## BiNi2Te3 (R-3m)
r²SCAN+rVV10 results
interband imaginary permittivity ε″ at 0.5 eV: 62
interband imaginary permittivity ε″ at 0.75 eV: 36
interband imaginary permittivity ε″ at 1 eV: 33
interband imaginary permittivity ε″ at 1.25 eV: 34
interband imaginary permittivity ε″ at 1.5 eV: 21
interband imaginary permittivity ε″ at 2 eV: 16

## monoclinic LiNbTe3O12 (P2)
HSE06 results
theoretical E_g (direct): 3.64 eV
theoretical band gap in the presence of spin-orbit coupling: 3.65 eV
theoretical direct gap E_g,dir with spin-orbit coupling included: 3.65 eV

## hexagonal ZrIrSi (P-62m)
r²SCAN results
bare Drude plasma energy: 2.59 eV
lowest bare plasma energy over all polarisations: 2.12 eV
lowest volume plasmon energy E_p: 20.45 eV
fraction of incident sunlight absorbed by an opaque specimen: 50 %
luminous transmittance of a 10 nm thick film: 20 %
width of the hyperbolic region: 0.00 eV

## Hf3NbGa2 (Cmmm)
r²SCAN results
modulus of elasticity in shear: 59.7 GPa
Young's modulus (Y): 155 GPa
negative ratio of transverse to axial strain: 0.30
volumetric mass density: 11.3 g/cm^3
inverse volume compressibility: 128 GPa
universal anisotropy index A^U: 0.50

## orthorhombic CH4AgClN2S (Pbca)
r²SCAN+rVV10 results
theoretical E_g (direct): 3.12 eV

## hexagonal Ca5As3 (P6_3/mcm)
r²SCAN+rVV10 results
theoretical band gap E_g: 0.00 eV

## rhombohedral CsRbGa2H8 (R-3m)
r²SCAN results
⟨q_Bader⟩(Cs): 0.84 e
⟨q_Bader⟩(Rb): 0.87 e
⟨q_Bader⟩(Ga): 1.02 e
⟨q_Bader⟩(H): -0.47 e

## tetragonal Mg3InSn4 (P4/mmm)
r²SCAN results
Sn 5p electron count per atom (filled states): 3.0
band center ε_5p − E_F of occupied Sn states: -3.07 eV